Calculated properties

r²SCAN+SOC predicts that C1 Ga2 Mo2 in P63/mmc has a N(E) within ~0.4 eV of E_F of 0.404 states/eV per atom.
HSE gives Mg1 Pd1 Zn1 Zr1 in F-43m a N(E) within ~0.4 eV of E_F of 0.411 states/eV per atom.
HSE predicts that the N(C) defect (next to 4 Si) in C2 Ge1 Si2 Sn1 in Pmm2 (substitution level 1/8) has a N(E) within ~0.4 eV of E_F of 0.143 states/eV per atom.
LDA gives the Si(C) defect in C1 Co1 La2 Mg1 in P4/mmm (substitution level 1/6) a N(E) within ~0.4 eV of E_F of 0.691 states/eV per atom.
HSE gives the Pt(Rh) defect (next to 6 Rh and 6 Sn) in Rh5 Sn3 in Cmmm (substitution level 1/20) a N(E) within ~0.4 eV of E_F of 0.331 states/eV per atom.
HSE predicts that the Rh(Ti) defect in CsCl-type TiRu (substitution level 1/16) has a N(E) within ~0.4 eV of E_F of 0.330 states/eV per atom.
GGA-PBEsol gives Al substituting for Ir in CuNiIrS4 in Imma (1 in 4) a N(E) within ~0.4 eV of E_F of 0.470 states/eV per atom.
WC predicts that Ir1 Mo1 Nb1 Zr1 in F-43m has a N(E) within ~0.4 eV of E_F of 0.508 states/eV per atom.
SOGGA11 predicts that the Ge(C) defect (site 7 of 7) in C7 Si6 Ta1 in R3m (dopant: Ge, 14.3%) has a N(E) within ~0.4 eV of E_F of 0.234 states/eV per atom.
r²SCAN+rVV10 gives Hf2 S5 Ta1 Te1 in P1 a N(E) within ~0.4 eV of E_F of 0.327 states/eV per atom.
LDA gives the neutral Cu(Sb) defect in copper(I) hexafluoroantimonate in Fm-3m (32-atom supercell) a N(E) within ~0.4 eV of E_F of 0.455 states/eV per atom, a DOS spin polarization near E_F of -14.75 %, a total magnetization of the cell of 0.582 μB and a maximum local spin moment of 0.302 μB.
HSE gives Tl substituting for Ga in LaPdGaAl in R3m (1 in 8) a N(E) within ~0.4 eV of E_F of 0.512 states/eV per atom.
AM05 gives ordered Zr0.125Ti0.875N in Cmmm a N(E) within ~0.4 eV of E_F of 0.410 states/eV per atom.
TM predicts that a neutral La interstitial in LaRuNAs in P4/nmm (32-atom cell) has a N(E) within ~0.4 eV of E_F of 0.314 states/eV per atom.
HSE predicts that a neutral Pd-on-Ni antisite (site 1 of 3) in Hf2PdNi3Al2 in P-4m2 (32-atom cell) has a N(E) within ~0.4 eV of E_F of 0.468 states/eV per atom.
vdW-DF3-opt2 predicts that Ge3 Y5 in P63/mcm has a N(E) within ~0.4 eV of E_F of 0.638 states/eV per atom.